DFT results

Sc substituting for Ca (site 1 of 2) in two-layer pseudowollastonite (CaSiO3) (C2/c) (1 in 6) was studied in DFT (r2SCAN), where its lattice constant a equals 11.60 Å, its lattice constant b equals 6.800 Å, its lattice constant c equals 10.61 Å, its mean distance from the doped site to its 8 nearest neighbours equals 2.479 Å and its change in volume per atom equals -1.176 %.
Within DFT (PBEsol), the (100) facet of TiZr2Si2 (P4/mbm, No. 127) (6.8 Å thick film) is found to have a calculated band gap of 0.00 eV.
The (11-20) surface of MgTi2C (R3m) (6.1 Å film) was studied in DFT (r2SCAN), where its calculated band gap equals 0.00 eV.
The (100) facet of Rh2Mg2Si (P4/mbm, No. 127) (12.1 Å thick film) was studied in OFR2 (remark: doubtful: it includes the strain energy of another functional's geometry), where its surface energy equals 1.95 J/m2.
TiV3 (Fm-3m) was studied in DFT (PBEsol), where its density of states within about 0.4 eV of the Fermi level equals 1.763 states/eV per atom.
Mn2YGe2 (I4/mmm, No. 139) was studied in hybrid DFT (HSE06), where its density of states within about 0.2 eV of the Fermi level equals 0.389 states/eV per atom, its spin polarisation near the Fermi level equals -38.22 % and its largest spin moment on one atom equals 3.710 μB. When it is measured, the ordered moment is 2.95 μB (for Mn).
Within BEEF-vdW, the (100) facet of SnInCu2Pd2 (I4mm, No. 107) (3.8 Å thick film) is found to have a work function of 4.65 eV.
The (110) surface of GdP (Fm-3m) (10.0 Å film) was studied in DFT (LDA) (remark: doubtful), where its spin polarisation near the Fermi level equals 17.45 %.
Ti5RbSe8 (C2/m, No. 12) was studied in DFT (r2SCAN), where its lattice constant a equals 19.01 Å, its lattice constant b equals 3.634 Å and its lattice constant c equals 9.184 Å.
Within DFT (PBEsol), the (100) surface of Zr4TaC4 (I4/m) (3.6 Å film) is found to have a calculated band gap of 0.00 eV.
The (001) facet of Sc2GeTe4 (P-1, No. 2) (12.8 Å thick film) was studied in HSE03+SOC, where its calculated smallest direct gap equals 1.033 eV.
Within vdW-DF-C09, bismuth on the magnesium site (site 2 of 2) in TiMgSiO5 (P1, No. 1) (1 of 4 replaced) is found to have a net spin moment of the cell of 1 μB and a largest spin moment on one atom of 0.363 μB.
Within DFT (PBEsol), a neutral aluminum monovacancy in AlTi2C (R-3m, No. 166) (28-atom supercell) is found to have a density of states within about 0.4 eV of the Fermi level of 0.515 states/eV per atom.
GaCr3Zn2Se8 (R-3m, No. 166) was studied in r2SCAN+rVV10 (remark: not the ground state), where its largest spin moment on one atom equals 3.008 μB.
Within DFT (r2SCAN), a neutral tellurium monovacancy (5-fold site) in HfSr2Te4 (Pbam, No. 55) (28-atom host supercell, chemical potentials taken from the elemental phases) is found to have a formation energy of 3.55 eV.
Fe5CoNi2 (P1) (close pair) was studied in DFT (r2SCAN), where its shortest distance between the two Co atoms equals 2.428 Å.
FeAgAsO4 (I-4, No. 82) was studied in DFT (r2SCAN), where its volume equals 14.3 Å³/atom.
Within DFT (PBEsol), the (110) facet of ZnRhRuTi (P4mm, No. 99) (4.3 Å thick film) is found to have a work function of 4.68 eV.
Within hybrid DFT (HSE06), tellurium on the magnesium site in zinc-blende magnesium selenide (F-43m, No. 216) (1 of 27 replaced) (remark: doubtful: it includes the strain energy of another functional's geometry) is found to have a substitution energy of 4.32 eV.
Within DFT (PBEsol), the (110) facet of SnNiSc (F-43m, No. 216) (4.3 Å thick film) is found to have a work function of 3.81 eV.
Zn2La3Sr (P4/mmm, No. 123) was studied in PET-OMat-S (machine-learned potential), where its elastic constant C44 equals 18.92 GPa, its Poisson's ratio (Hill average) equals 0.239, its longitudinal speed of sound in a polycrystal equals 3.040 km/s, its transverse speed of sound in a polycrystal equals 1.780 km/s and its elastic Debye temperature equals 183.2 K.
Ba substituting for K in KTlCl2 (R3m) (1 in 7) was studied in DFT (r2SCAN), where its substitution energy equals -0.78 eV.
InNi2PdSb (P3m1, No. 156) was studied in HSE12s, where its density of states within about 0.2 eV of the Fermi level equals 0.400 states/eV per atom.
Phosphorus on the oxygen site in K2H6PbO6 (R-3, No. 148) (1 of 24 replaced) was studied in hybrid DFT (HSE06), where its substitution energy equals 4.96 eV.